formula & symmetry & case & theory & remark & result \\
\hline
4H-SiC & P63mc & Sc on Si's site next to a vacancy of C, 4H polytype, charge 0, spin 1/2, on the hexagonal site of C and the quasi-cubic site of Si, about Cs symmetry, nucleus: Si with 3 C at 1.85 to 1.90 Å, 3.23 Å from the atom with the most spin, mean of 2 alike & PBEsol on HSE06 geometries & - & spin density integrated over the atom's Voronoi cell 0.077 electrons \\
amorphous indium gallium oxide with an atomic In:Ga ratio of 1:2 & - & O atom (bonded to 2 In and 2 Ga; 2.68 Å from the defect) at an O vacancy holding one H (charge -1; as H on metal; the missing O was bonded to 3 Ga; nearest metals Ga at 1.9 Å, Ga at 2.2 Å, Ga at 2.5 Å, Ga at 2.5 Å and Ga at 2.9 Å) & r²SCAN & not checked against measurements; a learned potential made the glass; metals trap two of the electrons, and in HSE06 such forms are almost never as stable as charge +1; includes a lasting rearrangement of the glass; without the cell's charged background, about 0.2 eV higher per unit of positive charge; with the core hole its sign may differ & initial-state O 1s core-level shift (CLS) from the mean O binding energy in the defect-free film 0.10 eV; O 1s binding energy shift in the initial-state approximation, relative to the same atom without the defect 0.06 eV \\
an extra Ca atom in amorphous ZrO2 & - & charge +2, mean over cells & r²SCAN+rVV10 on r²SCAN geometries & not checked against measurements; a learned potential made the glass; a lower path may be missing & migration energy barrier to a distance of 10 Å, referenced to the lowest site 4.17 eV \\
amorphous indium gallium oxide with an atomic In:Ga ratio of 1:5 & - & O atom (of those within 4 Å) whose 1s level changes most at an O vacancy holding one H (charge +1) & HSE06 ΔSCF on r²SCAN geometries & not checked against measurements; a learned potential made the glass; some sites aren't minima in HSE06; some sites include a lasting rearrangement of the glass & 1-standard-deviation spread of the O 1s XPS chemical shift over 24 sites 0.34 eV \\
Si-doped layered hexagonal Al0.75Sc0.25N with charge-compensating cation vacancies (Si on 6.25%, vacancies on 2.08% of cation sites), layers held flat & - & on a wurtzite-phase (0001) template at +3% epitaxial strain, single quasirandom Al32Sc12Si3N48 supercell & LDA & not checked against measurements & total energy difference with respect to the wurtzite-phase film 79.1 meV per formula unit \\
diamond-cubic Ge & Fd-3m & Ag on a lattice site, at the measured lattice, charge -2, spin 1/2, about Cs symmetry, nucleus: Ge with 4 Ge at 2.43 to 2.46 Å, 6.17 Å from the atom with the most spin & HSE06 & probably depends on the cell's size; sensitive to the k-mesh; the isotropic part lacks core polarization & isotropic ⁷³Ge hyperfine constant -5.43 MHz; ⁷³Ge anisotropic hf coupling A_aniso (A∥ = A_iso + 2A_aniso) -0.82 MHz \\
the reaction SiH2I2* → SiHI2* + H* on Si-terminated PtSi(011) (axes b < a < c) precovered with 17.7 Pt per nm² & - & 1.58 nm² cell & harmonic transition-state theory on r²SCAN+rVV10//rev-vdW-DF2 & the same calculation in rev-vdW-DF2 missed its lab check on clean surfaces' barriers; a pose with a barely broken bond is lower; an adsorbed state may be short-lived; the saddle is mainly another motion than the bond's breaking & log10 of the site-normalized backward rate constant in s⁻¹ at unit coverages, 300 °C 1.2 \\
the aqueous cleavage of the Y-O bond of YF2(H2O)-OY(OH)2(H2O) (a cluster model of Y2O3) by HF2⁻ & - & 3 further explicit waters, etchant at 1 mol/L, a path on which the metal first binds the new group & LC-ωPBE-D3(BJ)/SMD//B3LYP-D4 & this method missed its lab check; includes the metal's uptake of water; the metal may hold too few waters; forms with a further bridge, which can be much lower, were left out & free energy of the product complex with respect to the isolated reactants at 25 °C -106.0 kJ mol⁻¹ \\
pristine β-Si3N4(0001) & - & F atom (bonded to C; one of 2 alike) of intact adsorbed CHF3, surface coverage 0.67 nm⁻² & PBEsol ΔSCF on r²SCAN+rVV10 geometries & its lab check passed, but had no case like this; the surface is metastable, as it has a lower form; at best metastable, as a reacted form is lower; less sure, as electrons probably drifted into a level that the hole pulls down & F 1s BE (vs. E_vac of the adsorbate-free surface, one-point calibration to experiment) 694.98 eV \\
Al3Ni2 & P-3m1 & potassium impurity atoms dissolved, chemical potentials bounded by the elemental phases or spontaneous vacancy formation, competing compounds not considered & PBEsol on r²SCAN geometries & the same calculation in r2SCAN missed its lab check; this route is in doubt & equilibrium activation energy for diffusion by the Ni vacancy mechanism, relative to its most stable site (Ni-rich limit) 4.92 eV; equilibrium activation energy Q for diffusion via Al vacancies in the Ni-rich limit, measured from its lowest-energy site 2.07 eV; equilibrium activation energy Q for diffusion via Ni vacancies in the Al-rich limit, measured from its lowest-energy site 1.05 eV; equilibrium activation energy for diffusion by the Al vacancy mechanism, relative to its most stable site (Al-rich limit) 3.38 eV \\
zinc-blende CdTe & F-43m & interstitial Si & r²SCAN+rVV10 & - & Si–Cd nearest-neighbour bond length for charge 0 2.45 angstrom \\
isolated Ni adatom at the B-type step (triangular microfacet) on Ag(111) & - & - & transition-state theory on PBEsol with r²SCAN+rVV10's prefactor & the same calculation in r2SCAN+rVV10 missed its lab check on barriers & jump rate per path over the step edge to the lower terrace at 25 °C 48 s⁻¹; jump rate per path over the step edge to the lower terrace at 100 °C 6700 s⁻¹; jump rate per path over the step edge to the lower terrace at 250 °C 1.9e+06 s⁻¹; jump rate per path over the step edge to the lower terrace at 400 °C 4.3e+07 s⁻¹ \\
second intermediate in the aqueous cleavage of the Si-H bond of SiH(NH2)2-H (a cluster model of hydrogen-rich nitride or polysilazane) by HF & - & 3 further explicit waters, etchant at 1 mol/L, associative path; at this point: adduct & ωB97M-V/SMD//B3LYP-D4 & - & Wiberg bond order (WBO) of the silicon–hydrogen bond to the leaving group 0.76; central Si atomic charge (IAO) 1.34 e; q_IAO(leaving H) -0.30 e \\
monoclinic HfO2 & - & Ti-for-Hf substitution complexed with Li at an interstitial site, minimum-energy configuration at every charge state & HSE06 & the supercell may bias an open shell's anisotropy; not checked against measurements & formation enthalpy change ΔH_f of the defect (q = -1, E_F = E_VBM) at -1.5% hydrostatic volumetric strain 74 meV; formation enthalpy change ΔH_f of the defect (q = -1, E_F = E_VBM) at +1.5% hydrostatic volumetric strain -57 meV; formation enthalpy change of the defect in charge state -1 with -2% equibiaxial strain in the (001) plane, Fermi energy at the valence-band edge 195 meV; formation enthalpy change of the defect in charge state -1 with +2% equibiaxial strain in the (001) plane, Fermi energy at the valence-band edge -175 meV; strain-induced shift in formation energy for charge state q = -1 with E_F at the valence band maximum, uniaxial stress along [100], ε = -1% 79 meV; strain-induced shift in formation energy for charge state q = -1 with E_F at the valence band maximum, uniaxial stress along [100], ε = +1% -80 meV \\
added sulfur atom in amorphous TaN & - & in one cell, at the highest saddle of the easiest endless path, with nearby atoms N 1.61, Ta 2.33, Ta 2.34, Ta 2.80 Å away & r²SCAN & a learned potential made the glass & imaginary vibrational frequency of S in the fixed host, lowest of three modes 94 1/cm; vibrational wavenumber of S in the frozen host (intermediate of three modes) 461 1/cm; ν_max of the three S modes (host fixed) 584 1/cm \\
fluorinated anatase TiO2(101), with 5.2 terminal F and 5.2 bridging F per nm² & - & surface Ti atom (bonded to F and 4 O, and to O of the adsorbate; 1.8 Å below the adsorbate-free surface's top heavy atom) beside reacted MoO2Cl2 (turned into Cl2FMoO2 (with F from the slab, on F and Ti)), surface coverage 0.86 nm⁻² & r²SCAN ΔSCF on r²SCAN+rVV10 geometries & its lab check passed, but had no case like this; its calibration, in a metal, may not carry over; other products may be lower; less sure, as electrons probably drifted into a level that the hole pulls down; functionals disagree widely; less sure for a transition metal in a compound & Ti 2p3/2 BE (vs. E_vac of the adsorbate-free surface, one-point calibration to experiment) 465.42 eV \\